Computed values

Ti8Al4CN3 in P2/m, +3% biaxial strain in the (001) plane by PBE -> energy relative to the unstrained cell 21.29 meV/atom, mean in-plane stress, positive in tension 8.113 GPa
θ-Al$_2$O$_3$ in No. 12, under biaxial strain of -4.5% in the (001) plane by r2SCAN -> energy relative to the unstrained cell 47.12 meV/atom, mean in-plane stress, positive in tension -15.46 GPa
rhombohedral AlBi2FeO6 in R3 by PBE (remark: doubtful) -> hole mass (harmonic mean over directions) 4.685 m_e
ZrFeC$_4$ in No. 139 by PBE -> magnetic moment 0.10 μB/atom
stannite Cu$_2$HgSnS$_4$ by PBEsol -> formation energy -0.33 eV/atom
Mn4ZnO8 in C2/m, +2.4% biaxial strain in the (001) plane by PBE -> density of states within about 0.4 eV of the Fermi level 0.317 states/eV per atom, spin polarisation near the Fermi level 46.33 %, largest spin moment on one atom 3.503 μB, mean in-plane stress, positive in tension 6.399 GPa
Hg7S5Se2 in I-4m2 by PBEsol -> density 7.712 g/cm³, mean distance to the nearest neighbour 2.569 Å, lattice constant a 4.222 Å, lattice constant c 41.62 Å, mean distance from the Hg site to its 4 nearest neighbours 2.582 Å
ZrSnO4 in Cmmm by rigid-ion Morse (force field) -> lowest optical phonon at the zone centre (negative if imaginary) 157.7 cm⁻¹
3C-SiC in F-43m by PBE+D3 -> shear modulus (Hill average) 190.4 GPa, Young's modulus (Hill average) 442.2 GPa, energy relative to the P63mc structure 0.28 meV/atom, Poisson's ratio (Hill average) 0.162, Vickers hardness (empirical estimate) 28.75 GPa [experiment: shear modulus = 191 GPa (β), Young's modulus = 410 GPa (3C, polycrystal), Poisson's ratio = 0.19 (β), Knoop hardness = 2540 kgf/mm², or 24.91 GPa (beta, CVD, 500 g load)]
Ce$_4$AuPdCu$_2$ in No. 47, external pressure of 1 GPa by PBE -> volume 21.2 Å³/atom
CdI2-type HfSe$_2$, under biaxial strain of +1.5% in the (0001) plane by LDA -> lowest optical phonon at the zone centre (negative if imaginary) 97.67 cm⁻¹
MgCoSiO4 in Pnma by PBE+U -> formation energy -2.67 eV/atom
Ga$_2$CO in No. 156, external pressure of 7.5 GPa by PBEsol -> volume 11.9 Å³/atom
ZrFe$_6$Ge$_6$ in No. 191 by PBE -> magnetic moment 0.86 μB/atom
NbSi7C8 in P3m1 by PET-OMat-S (machine-learned potential) (remark: without LO-TO splitting) -> highest zone-center phonon 887 cm-1
1T-PtSe2 in P-3m1, -1.5% biaxial strain in the (0001) plane by rev-vdW-DF2 -> lowest optical phonon at the zone centre (negative if imaginary) 167.2 cm⁻¹